DFT results

At the r2SCAN+rVV10 level, the etch step (*Si)Si(OH)3 + H2O(g) → *SiH + Si(OH)4(g) (H2O breaking the last Si-Si back bond; once the site has reacted with 2 H2O) on H/Si(111) at a coverage of one H on every top-layer Si atom (periodic slab with a lateral area of 1.15 nm²) shows a ZPE correction to E_a (adsorbed state → TS) of 0.01 eV, a vibrational zero-point correction to the saddle-point energy relative to the infinitely separated reactants of 0.12 eV and a ZPE correction to the reactant adsorption energy of 0.11 eV.